Simulation summary

Formula & Symmetry & Case & Functional & Remark & Result \\
\hline
titanium disilicide & - & (100)-oriented slab, ≈7 Å thick, Ti → Zr substitution at the outermost Ti sites & WC & - & electronic DOS in a window of about ±0.2 eV centered on the Fermi energy 0.653 states/eV per atom \\
TiW2 & C2/m & (100) surface, 7.8 Å film & DFT (PBE) & - & electronic DOS in a window of about ±0.2 eV centered on the Fermi energy 1.166 states/eV per atom \\
orthorhombic titanium monosilicide & Cmmm & (010) face, t_film = 12.4 Å & DFT (PBEsol) & - & electronic DOS in a window of about ±0.2 eV centered on the Fermi energy 0.675 states/eV per atom \\
orthorhombic PtPdSi2 & Pmn2_1 & (100) face, t_film = 7.1 Å & DFT (PBE) & - & electronic DOS in a window of about ±0.2 eV centered on the Fermi energy 0.384 states/eV per atom \\
tetragonal TaRu2Al & P4/mmm & - & DFT (PBE) & - & electronic DOS in a window of about ±0.2 eV centered on the Fermi energy 0.226 states/eV per atom; Fermi velocity averaged over the Fermi surface 4.905 10⁵ m/s \\
L10 NiZn & P4/mmm & - & DFT-LDA & - & electronic DOS in a window of about ±0.2 eV centered on the Fermi energy 0.290 states/eV per atom \\
tantalum hemicarbide & - & (11-20)-oriented slab, film thickness ~8 Å & DFT-LDA & - & electronic DOS in a window of about ±0.2 eV centered on the Fermi energy 0.830 states/eV per atom \\
CuAu-type NaBi & - & (110) face, t_film = 4.8 Å & DFT (PBE) & - & electronic DOS in a window of about ±0.2 eV centered on the Fermi energy 0.311 states/eV per atom \\
rhombohedral CoNiGeSi3 & R3m & (11-20) face, t_film = 3.9 Å & DFT (PBE) & - & electronic DOS in a window of about ±0.2 eV centered on the Fermi energy 0.526 states/eV per atom \\
cubic Na2CdSi & F-43m & - & DFT (PBE) & doubtful & electronic DOS in a window of about ±0.2 eV centered on the Fermi energy 0.058 states/eV per atom \\
CoCu & P-6m2 & (11-20) surface, 6.1 Å film & DFT (PBE) & - & electronic DOS in a window of about ±0.2 eV centered on the Fermi energy 1.041 states/eV per atom; largest atomic spin magnetic moment 1.819 Bohr magnetons \\
CoFe & - & (001) film, about 8 Å thick ({110} on the underlying cubic axes) & r2SCAN meta-GGA & - & electronic DOS in a window of about ±0.2 eV centered on the Fermi energy 0.558 states/eV per atom; spin polarisation in the vicinity of the Fermi level -59.13 %; largest atomic spin magnetic moment 3.068 Bohr magnetons \\